gaseous WCl5(NMe3), name: pentachloro(trimethylamine)tungsten by ωB97X-D3(BJ) => highest Cl Hirshfeld spin population 0.08, trimethylamine-ligand Hirshfeld spin population 0.01
gaseous SbCl3(thf)⁺, doublet, cation of: trichloro(tetrahydrofuran)antimony by ωB97X-D3(BJ) => highest Cl Hirshfeld spin population 0.30, Hirshfeld spin population on the tetrahydrofuran ligand 0.15